Computed values

Crystal & System & Method & Remark & Reaction energy (from the separated reactants to the separated products) [eV] \\
\hline
Br-terminated Ge(100)-(2×1) (one Br per dimer atom) & etch step (*Ge)GeBr3 + Cl2(g) → *GeCl + GeBr3Cl(g) (Cl2 breaking the last Ge-Ge back bond; once the site has reacted with 2 Br2), simulation box with 1.28 nm² in-plane area & r2SCAN+rVV10 & not checked against measurements; includes the strain of a crowded layer; may include the relief of strain in an etched pit & -3.69 \\